First-principles data

Task: estimate the r2SCAN ΔSCF on r2SCAN+rVV10 geometries result for an N atom (in C2H8NSi; bonded to 2 C and Si) of reacted SiH3(NMe2) (split into C2H8NSi (on O) and H (on Si)) on dried amorphous SiO2, with strained, exposed Si and 1.4 free OH per nm² (coverage 0.69 per nm²) (remark: not checked against measurements; one small patch, and a learned potential made the glass; the surface is metastable, as it has a lower form; other products may be lower).
Answer: core-level N 1s binding-energy shift (relative to N bonded to 2 C and Si in gaseous SiH3(NMe2)) -0.03 eV, initial-state part of the N 1s shift (relative to N bonded to 2 C and Si in gaseous SiH3(NMe2)) 0.82 eV and final-state (screening) part of the N 1s shift (relative to N bonded to 2 C and Si in gaseous SiH3(NMe2)) -0.85 eV

Task: estimate the r2SCAN molecular dynamics result for the recoil ejection of HfCl from the surface of rearranged form of bare monoclinic HfO2(001), then modified (added HCl: 2.8 per nm²) (T = 0 K, supercell area 1.06 nm², outward normal recoil of the whole HfCl species, with its Hf atom 2.05 Å deeper than the topmost atom and 5 Hf–O bonds to the surface) (remark: not checked against measurements; may be off, as the trajectory didn't conserve energy well; it passes close to another atom; the threshold for a recoil of one of its atoms alone could be quite different).
Answer: threshold recoil energy (at which the Hf leaves as HfClO(OH)) 17.6 eV

Task: estimate the PBEsol on r2SCAN geometries result for Ge substituted at the Nb position in non-crystalline Ni60Nb40 (averaged over sites) (remark: not checked against measurements; a learned potential made the glass; only 1 site gave a value; sites were chosen for an easy hop of the host's atom).
Answer: barrier to hop into a neighbouring Nb vacancy 0.27 eV

Q: What does r2SCAN with HSE06 band edges give for a selenium-on-arsenic substitution in ordered Ga0.875Al0.125As in F-43m (ordered alloy, 16e, local environment 1Al+3Ga, average bond 2.45 Å) (remark: a further charge may be stable; this method missed its lab check)?
A: The highest stable charge is 1 e and the lowest stable charge is 0.00 e.

Q: What does ωB97X-D3(BJ) give for the gas-phase oxidative addition Rh(EtCp)(CO) + CH3CH2I → Rh(C2H5)(EtCp)I(CO)?
A: The activation entropy at 298 K and 1 bar (from separated reactants, singlet path) is -184.4 J/(mol K) and the zero-point contribution to the activation enthalpy (from separated reactants, singlet path) is 1.3 kJ/mol.

Q: What does DFT (PBEsol) give for Si3N4 in P31c (α-Si3N4-type, (0001)[11-20] shear, other stresses relaxed) (remark: the indices depend on the axes' setting, which may be turned 180° about c from the usual one)?
A: The true shear stress (at 21% shear strain) is 25.6 GPa, the true shear stress (at 24.5% shear strain) is 30.0 GPa, the true shear stress (at 28% shear strain) is 34.5 GPa, the true shear stress (at 31.5% shear strain) is 38.7 GPa, the true shear stress (at 35% shear strain) is 42.2 GPa and the true shear stress (at 36.1% shear strain) is 42.7 GPa.

Q: What does HSE06 on r2SCAN geometries give for an In atom (with a share of the trapped electrons; neighbours O at 2.13, 2.24, 2.25, 2.26 and 2.31 Å; nearest metal In at 2.89 Å; 2.47 Å from the defect) at an O vacancy holding one H (charge -1; as H on metal; the missing O was bonded to 4 In; nearest metals In at 2.1 Å, In at 2.1 Å, In at 2.5 Å, In at 2.6 Å and In at 2.8 Å) in amorphous phase of In-Ga-Zn-O with 3:1:1 cation stoichiometry (remark: such values missed their lab check, which had only other elements; a learned potential made the glass; it may ionize in a larger cell; metals trap two of the electrons, and in HSE06 such forms are almost never as stable as charge +1)?
A: The quadrupole coupling C_Q of ¹¹⁵In is 189 MHz and the field-gradient asymmetry η is 0.22.

Task: estimate the HSE06//r2SCAN+rVV10 result for the bare (0001) surface of hexagonal La2O3 (1.20 nm² supercell).
Answer: highest occupied level of the slab's upper half (relative to vacuum) -6.39 eV and lowest unoccupied level of the slab's upper half (relative to vacuum) -1.05 eV